[HSE06] interstitial C near the interface of HfO2/SiO2 on Si(001) (model 2), 0.1 Å into the amorphous SiO2 from interface 3, the second interface of SiO2 with HfO2, bonded to 2 O + 1 Si at charge +2, bonded to 1 Hf + 1 O + 1 Si at charge -1 (remark: one site in one model; includes a wider rearrangement of the stack; this method missed its lab check): energy level above the valence band of silicon for a vertical change of charge state from -1 to 0 = -0.05 eV, relaxation energy after the vertical transition from charge -1 to 0 = 1.17 eV, mass-weighted displacement ΔQ between charge states 0 and -1 = 3.8 amu^½ Å
[HSE06] Si monovacancy near the interface between Si2N2O and Si(001), 2.1 Å deep on the Si side of interface 2, 4 Si bonds at the site (remark: one site in one model; one charge is only metastable; this method missed its lab check): energy level above the valence band of silicon for a vertical change of charge state from 0 to -1 = 1.34 eV, relaxation energy after the vertical transition from charge 0 to -1 = 0.20 eV, energy level above the valence band of silicon for a vertical change of charge state from -1 to 0 = 0.86 eV, relaxation energy after the vertical transition from charge -1 to 0 = 0.28 eV, mass-weighted displacement ΔQ between charge states 0 and -1 = 2.9 amu^½ Å
[HSE06] Si monovacancy near the interface between Si3N4 and Si(001), 3.8 Å deep on the Si side of interface 1, 4 Si bonds at the site (remark: one site in one model; a metastable level; includes a wider rearrangement of the stack; this method missed its lab check; includes rebonding): energy level above the valence band of silicon for a vertical change of charge state from +2 to +1 = 0.75 eV, relaxation energy after the vertical transition from charge +2 to +1 = 0.58 eV, energy level above the valence band of silicon for a vertical change of charge state from +1 to +2 = -0.05 eV, relaxation energy after the vertical transition from charge +1 to +2 = 0.22 eV, mass-weighted displacement ΔQ between charge states +2 and +1 = 7.6 amu^½ Å
[HSE06] O-vacancy defect near the interface between Al2O3 and Si(001), 1.0 Å into amorphous Al2O3 from interface 2, the lower Si(001) face against Al2O3, site bonded to 2 Al + 1 Si (remark: one site in one model; one charge is only metastable; a lower structure may be missing; this method missed its lab check; includes rebonding): energy level above the valence band of silicon for a vertical change of charge state from +2 to +1 = 0.20 eV, relaxation energy after the vertical transition from charge +2 to +1 = 0.23 eV, mass-weighted displacement ΔQ between charge states +2 and +1 = 7.0 amu^½ Å
[HSE06] Si monovacancy near the interface between Si4O5N2 and Si(001), 1.0 Å into the Si from interface 1, at a site bonded to 1 O + 3 Si (remark: one site in one model; one charge is only metastable; a nearby site is lower; a lower state of another sort isn't counted; not converged with the cell's size; this method missed its lab check; includes rebonding): energy level above the valence band of silicon for a vertical change of charge state from -2 to -1 = 0.94 eV, relaxation energy after the vertical transition from charge -2 to -1 = 0.50 eV, mass-weighted displacement ΔQ between charge states -1 and -2 = 5.6 amu^½ Å